Computed values

With DFT-PBEsol, we obtain for HfVB4 (Immm) (remark: doubtful: it includes the strain energy of another functional's geometry) an energy of mixing from HfB2 and VB2 in the P6/mmm structure of 77.94 meV/atom.